Compound & Space group & System & Method & Result \\
\hline
AlFe$_2$Mo & Fm-3m & treated as non-magnetic & r2SCAN & bulk modulus K 249 GPa \\
Co$_4$HfMn & F-43m & - & r2SCAN & calculated density 10.12 g/cc; decomposition energy (negative if stable) -24 meV per atom; atomisation energy per atom 5.01 eV atom⁻¹; DOS at the Fermi level 1.07 per eV per atom \\